1. amorphous HfO2 film surface with an areal OH density of 6.7/nm², (cyclopentadienyl)tris(dimethylamido)zirconium adsorbed on a full inhibitor layer of (dimethylamino)trimethylsilane (bound by SiMe3(NMe2) + H* → SiC3H9* + C2H7N; 2.5 per nm²), slab cell with a surface area of 1.19 nm²: transition-state theory on ωB97M-V//r²SCAN+rVV10 (remark: not checked against measurements; one patch of a glass that a learned potential made; with estimated vibrations) Arrhenius activation energy of molecular desorption (250 °C) 0.81 eV, log10 of the rate constant of molecular desorption in s⁻¹ (150 °C) 9.3, log10 of the rate constant of molecular desorption in s⁻¹ (250 °C) 11.2, log10 of the rate constant of molecular desorption in s⁻¹ (350 °C) 12.4